* glassy InGaZnO4, O atom (bonded to 3 Ga; 3.78 Å from the defect) at interstitial H (charge -1; as H on metal; nearest metals In at 2.1 Å, In at 2.1 Å, Zn at 2.7 Å, Ga at 2.7 Å and In at 2.7 Å): LAK on r2SCAN geometries (remark: such values missed their lab check; a learned potential made the glass; usually not the lowest form at this charge) ¹⁷O QCC (C_Q) 4.97 MHz